Si(100)-(2×1) with one NH2 and one H coadsorbed on each dimer in a non-alternating arrangement along the row, surface Si atom (bonded to N and 2 Si, and to C of the adsorbate; 1.5 Å below the adsorbate-free surface's top heavy atom) beside reacted C2H4 (inserted into a surface Si-Si bond), coverage 0.85 per nm² by PBEsol ΔSCF on r2SCAN+rVV10 geometries (remark: other products may be lower) → BE(Si 2p3/2) relative to E_vac of the surface prior to adsorption (single-line experimental calibration) 104.12 eV, XPS chemical shift of Si 2p3/2 from the substrate component 0.74 eV